Calculated properties

A Si atom (in Br3Si; bonded to 3 Br, and to 2 O of the surface) of reacted SiBr4 (split into Br3Si (on Hf and O) and Br (on Hf)) on hydroxylated m-HfO$_2$($\bar{1}$11) with terminal and bridging OH coverages of 2.3 and 2.3 nm⁻² (adsorbate coverage of 0.76 per nm²) was studied in r2SCAN+rVV10 (remark: other products may be lower), where its minimum Si–Br bond length equals 2.30 Å, its d$_{max}$(Si–Br) equals 2.32 Å, its closest Si–O contact distance to the surface equals 1.69 Å, its largest Si(adsorbate)–O(surface) bond distance equals 1.75 Å and its vertical distance above the highest heavy atom of the adsorbate-free surface equals 0.7 Å.